rock-salt InAs (Fm-3m) (-3% uniaxial strain along [110]) was studied in HSE06 hybrid DFT (remark: doubtful), where its energy relative to the unstrained cell equals 5.144 meV/atom. Within PET-OMat-S+D3(BJ) (machine-learned potential), CuAlCOCl4 (P-1) (+1% [100] uniaxial strain) is found to have an energy relative to the unstrained cell of 0.008 meV/atom and a uniaxial stress, positive in tension of 0.020 GPa. Within SCAN+rVV10, MgZnO2 (P4/mmm) (-1% [110] uniaxial strain) is found to have an energy relative to the unstrained cell of 0.777 meV/atom and a uniaxial stress, positive in tension of -2.603 GPa. Within rev-vdW-DF2, MoSeTe (R3m) (ε_biax = -3% in the (0001) plane) is found to have an energy relative to the unstrained cell of 24.75 meV/atom and a mean in-plane stress, positive in tension of -5.878 GPa. cristobalite-type BAsO4 (I-4) (ε_biax = -1.2% in the (110) plane) was studied in DFT-LDA, where its energy relative to the unstrained cell equals 1.208 meV/atom and its mean in-plane stress, positive in tension equals -1.525 GPa. Cd5SeTe4 (R3m) (ε_biax = -1% in the (0001) plane) was studied in Stillinger-Weber (force field), where its energy relative to the unstrained cell equals 1.804 meV/atom and its mean in-plane stress, positive in tension equals -0.892 GPa. Ag3AuTeSe (R3) (ε_biax = -0.8% in the (0001) plane) was studied in DFT (PBEsol), where its energy relative to the unstrained cell equals 0.876 meV/atom and its mean in-plane stress, positive in tension equals -0.773 GPa. MgZrN2 (R-3m) (-3% biaxial strain in the (0001) plane) was studied in r2SCAN meta-GGA, where its energy relative to the unstrained cell equals 36.58 meV/atom and its mean in-plane stress, positive in tension equals -17.66 GPa.